Within LDA on r²SCAN+rVV10 geometries, a free-standing (001) slab of monoclinic (P21/c) ZrO2 with 6 cation layers (with 2 H2O taken up on each face per 27 Å² cell) (remark: the same calculation in r2SCAN+rVV10 missed its lab check) is found to have a γ_surf (mean of both faces, relative to the crystal and free H2O at 0 K) of -0.39 J/m2 and a ΔE per adsorbed H2O with respect to the clean film (negative when adsorption is favored) of -1.866 eV.
Within r²SCAN+rVV10, the reaction Si-O + NH3 → Si-NH2 + H-O of one molecule with one Si-O bond in silicon oxycarbide (amorphous, 9 at% C, 0 at% H, model formula Si42C10O64) (at one 1.61 Å bond picked as typical, with the attacked Si bonded to 4 O, and the leaving O to 2 Si at an angle of 129° to the bond, in the product) (remark: the glass is a bond-switching model; the attacked bond doesn't fully break) is found to have an interatomic distance from the attacked Si center to the leaving-group O of 2.02 Å, a r(Si_attacked–N_molecule) of 1.70 Å, a separation between the incoming molecule's N and the transferred H of 3.33 Å and a distance between the leaving-group oxygen and the transferring hydrogen of 0.99 Å.
the gas-phase ion-pair formation e⁻ + Nb(OEt)3 → Nb(OEt)2⁺ + OEt⁻ + e⁻ was studied in PBE0-D3(BJ)//ωB97X-D3(BJ) (remark: not checked against measurements), where its E_th (thermochemical, 0 K) equals 8.86 eV.
Within r²SCAN-D4/SMD//B3LYP-D4, the aqueous cleavage of the Si-N bond of Si(NHSiH3)2(OH)-NHSiH3 (a cluster model of silicon nitride) by HF with HCl (3 further explicit waters, etchant at 1 mol/L, its parts already together, associative path) (remark: this method missed its lab check; ωB97M-V's Si-N barriers are far below those from measured etch rates) is found to have an overall free-energy barrier ΔG‡ (25 °C, largest climb from the reactants or any earlier minimum) of 31.7 kJ/mol and a log10 k (Eyring, per bond, k in s⁻¹, 25 °C, 1 M preassociated etchant) of 7.2.
wurtzite AlN with 8.33% Mg and 8.33% Hf on the cation sublattice ((0001) film at -1% biaxial strain, one quasi-random Al40Mg4Hf4N48 cell) was studied in DFT (PBEsol) (remark: the same calculation in r2SCAN+rVV10 missed its lab check), where its high-frequency relative permittivity ε_∞ perpendicular to c equals 4.87 and its ε_∞ parallel to c equals 5.18.
the third intermediate in the aqueous cleavage of the Si-N bond of Si(NH2)2F-NHSiH3 (a cluster model of silicon nitride) by HF with acetic acid (3 further explicit waters, etchant at 1 mol/L, its parts already together, associative path; at this point: adduct) was studied in B3LYP-D4/C-PCM, where its Si-N bond distance (bond to the leaving group) equals 1.773 Å, its length of the new Si-O bond equals 1.856 Å and its ∠(new ligand–central atom–leaving group) equals 178 deg.
Within LAK on r²SCAN geometries, an O atom (bonded to 2 In and 1 Ga; 2.60 Å from the defect) at an O vacancy holding one H (charge -1; as H on metal; the missing O was bonded to 3 In and 1 Zn; nearest metals In at 2.1 Å, Zn at 2.3 Å, In at 2.5 Å, In at 2.8 Å and Ga at 3.0 Å) in InGaZnO4 in the amorphous phase (remark: such values missed their lab check; a learned potential made the glass; it may ionize in a larger cell; metals trap two of the electrons, and in HSE06 such forms are almost never as stable as charge +1; includes a lasting rearrangement of the glass) is found to have an oxygen-17 quadrupolar coupling C_Q of 5.74 MHz.
Ir(EtCp)(cod) adsorbed on Ir(111) precovered with 1.2 (EtCp) per nm² (1.61 nm² cell, cod: 1,5-cyclooctadiene) was studied in rev-vdW-DF2, where its net charge of the adsorbed species by Bader analysis equals 0.00 e, its work function change upon adsorption, ΔΦ equals -0.20 eV and its maximum harmonic vibrational wavenumber of the adsorbate equals 3146 1/cm.